Calculated properties

Sn$_{2}$In$_{4}$Ag$_{2}$AuCu$_{3}$ (Fmm2, no. 42) | hybrid DFT (HSE06) | volume: 21.2 A^3/atom
Ti$_{5}$Ca$_{3}$SbO$_{12}$ (Cm, no. 8), near configuration | hybrid DFT (HSE06) | DOS within ~0.4 eV of E$_{F}$: 0.075 states/eV per atom